Simulation summary

Hf2Ti5N7 (C2/m), C2/m order with 43% unlike pairs by GFN1-xTB (tight binding) -> energy relative to the C2/m order with 52% unlike pairs 51.50 meV/atom